When the Ta_Hf–H_i complex in o-HfO2 (#29) (charge -1, spin 1/2, about C1 symmetry, nucleus: Hf with 7 O at 2.06 to 2.25 Å, 3.67 Å from the atom with the most spin) is calculated with PBEsol on HSE06 geometries (remark: hardly checked against measurements for such a metal; the electron may be partly the host's own; the isotropic part lacks core polarization), the isotropic ¹⁷⁷Hf hyperfine coupling a is 6.05 MHz and the axial ¹⁷⁷Hf hyperfine coupling b (A∥ = a + 2b) is 0.47 MHz.